First-principles data

We ran r2SCAN on InRhLu in Pnma and found that its reflectivity (450 nm) is 58 %, its reflectivity (550 nm) is 50 %, its reflectivity (633 nm) is 52 % and its reflectivity (650 nm) is 52 %.
We ran r2SCAN on Sc4CCl5 in C2/m and found that its reflectivity (450 nm) is 17 %, its reflectivity (550 nm) is 36 %, its reflectivity (633 nm) is 28 % and its reflectivity (650 nm) is 26 %.
We ran r2SCAN on Zr3Si2 in P4/mbm and found that its reflectivity (450 nm) is 44 %, its reflectivity (550 nm) is 49 %, its reflectivity (633 nm) is 51 % and its reflectivity (650 nm) is 52 %.
When NbYB4 in Immm is calculated with r2SCAN, the reflectivity (450 nm) is 45 %, the reflectivity (550 nm) is 51 %, the reflectivity (633 nm) is 52 % and the reflectivity (650 nm) is 53 %.